Computed values

DFT (r2SCAN) predicts that neutral C$_{i}$ in Pd$_3$Rh in Pm-3m (cell size N$_{atoms}$ = 32) has a largest host-atom relaxation distance of 0.098 angstrom.

DFT (r2SCAN) predicts that neutral N$_{i}$ in NiRh$_2$Mg in I-4m2 (cell size N$_{atoms}$ = 32) has a largest host-atom relaxation distance of 0.158 angstrom.

DFT (r2SCAN) predicts that neutral V$_{Ga}$ (next to 2 N) in Ga$_2$NAs in Cm (cell size N$_{atoms}$ = 32) has a largest host-atom relaxation distance of 0.531 angstrom.

DFT (r2SCAN) predicts that neutral Sr$_{i}$ in Sn$_4$Ru$_4$Sr$_3$ in I-42m (cell size N$_{atoms}$ = 33) has a largest host-atom relaxation distance of 1.394 angstrom.

DFT (r2SCAN) gives neutral F$_{i}$ in AlIn$_5$N$_3$P$_3$ in P3m1 (cell size N$_{atoms}$ = 36) a largest host-atom relaxation distance of 0.111 angstrom.

DFT (r2SCAN) gives a neutral Cu interstitial in ZnIrF6 in R-3 (32-atom cell) a largest host-atom relaxation distance of 0.218 angstrom.

DFT-PBEsol predicts that neutral V$_{Ge}$ (next to 4 Si) in GeSi$_2$ in Fmmm (cell size N$_{atoms}$ = 60) has a largest host-atom relaxation distance of 1.486 angstrom.

DFT-PBEsol gives neutral Li$_{i}$ in In$_2$LaCsBr$_6$ in R3 (cell size N$_{atoms}$ = 40) a largest host-atom relaxation distance of 1.043 angstrom.

DFT (r2SCAN) gives neutral O$_{i}$ in Al$_3$In$_2$N$_5$ in I-4m2 (cell size N$_{atoms}$ = 50) a largest host-atom relaxation distance of 0.702 angstrom.

DFT (r2SCAN) gives neutral O$_{i}$ in Cu$_3$YO$_4$ in Pm-3n (cell size N$_{atoms}$ = 32) a largest host-atom relaxation distance of 0.398 angstrom.

DFT (r2SCAN) predicts that a neutral Cu interstitial in Rb2As3 in Fmmm (30-atom cell) has a largest host-atom relaxation distance of 0.399 angstrom.

DFT (r2SCAN) gives a neutral La vacancy (15-fold site) in La3GaO in C2/m (30-atom cell) a largest host-atom relaxation distance of 0.299 angstrom.

DFT (r2SCAN) predicts that neutral C$_{i}$ in PdTa$_3$ in Pm-3n (cell size N$_{atoms}$ = 32) has a largest host-atom relaxation distance of 0.410 angstrom.

DFT (r2SCAN) predicts that neutral Sc$_{i}$ in HfScSb in P4/nmm (cell size N$_{atoms}$ = 24) has a largest host-atom relaxation distance of 0.384 angstrom.

DFT (r2SCAN) gives neutral As$_{i}$ in In$_5$NAs$_4$ in I-4 (cell size N$_{atoms}$ = 30) a largest host-atom relaxation distance of 1.075 angstrom.

DFT (r2SCAN) predicts that a neutral H interstitial in RbMgH2F in P4/mmm (40-atom cell) has a largest host-atom relaxation distance of 0.371 angstrom.

DFT (r2SCAN) predicts that neutral C$_{i}$ in Ni$_6$ScP$_4$ in P-6m2 (cell size N$_{atoms}$ = 33) has a largest host-atom relaxation distance of 0.267 angstrom.

DFT (r2SCAN) gives neutral Mg$_{i}$ in AuMg$_3$N in Pm-3m (cell size N$_{atoms}$ = 40) a largest host-atom relaxation distance of 1.156 angstrom.

DFT (r2SCAN) predicts that neutral Au$_{i}$ in Ga$_2$Ag$_3$Au$_8$ in Cmmm (cell size N$_{atoms}$ = 26) has a largest host-atom relaxation distance of 0.163 angstrom.

DFT (r2SCAN) predicts that neutral Ti$_{i}$ in Ir$_2$Ti$_2$La in I4/mmm (cell size N$_{atoms}$ = 25) has a largest host-atom relaxation distance of 0.464 angstrom.

r²SCAN+D3(BJ) predicts that neutral In$_{i}$ in Ga$_3$In$_5$Se$_7$S in P1 (cell size N$_{atoms}$ = 32) has a largest host-atom relaxation distance of 0.330 angstrom.

DFT (r2SCAN) gives a neutral Ta vacancy (site 1 of 3) in Ta3WMo8 in P1 (24-atom cell) a largest host-atom relaxation distance of 0.097 angstrom.

hybrid DFT (HSE06) predicts that neutral B$_{i}$ in NaBH$_3$ in P-1 (cell size N$_{atoms}$ = 60) has a largest host-atom relaxation distance of 1.894 angstrom.

DFT (r2SCAN) predicts that a neutral As interstitial in In7PAs4Sb2 in P1 (28-atom cell) has a largest host-atom relaxation distance of 0.845 angstrom.

DFT (r2SCAN) gives neutral Te$_{i}$ in Bi$_2$La$_3$Te in Immm (cell size N$_{atoms}$ = 30) a largest host-atom relaxation distance of 0.412 angstrom.

DFT (r2SCAN) gives neutral In$_{i}$ in InCsBr$_3$ in R-3 (cell size N$_{atoms}$ = 30) a largest host-atom relaxation distance of 1.517 angstrom.

DFT (r2SCAN) gives neutral O$_{i}$ in FeRuSr$_4$O$_8$ in Cmmm (cell size N$_{atoms}$ = 28) a largest host-atom relaxation distance of 0.348 angstrom.

DFT (r2SCAN) predicts that neutral Li$_{i}$ in VBaAsO$_6$ in P312 (cell size N$_{atoms}$ = 27) has a largest host-atom relaxation distance of 0.134 angstrom.

DFT (r2SCAN) predicts that neutral Li$_{i}$ in Al$_4$N$_2$PAs in P3m1 (cell size N$_{atoms}$ = 32) has a largest host-atom relaxation distance of 0.322 angstrom.

DFT (r2SCAN) gives neutral Co$_{i}$ in PbCoIrO$_6$ in P312 (cell size N$_{atoms}$ = 27) a largest host-atom relaxation distance of 0.339 angstrom.

DFT (r2SCAN) predicts that neutral Pd$_{i}$ in Pd$_9$ZrCa$_2$ in P4/mmm (cell size N$_{atoms}$ = 24) has a largest host-atom relaxation distance of 0.983 angstrom.

DFT (r2SCAN) gives neutral N$_{i}$ in Nb$_5$B$_2$As in Fmmm (cell size N$_{atoms}$ = 32) a largest host-atom relaxation distance of 0.047 angstrom.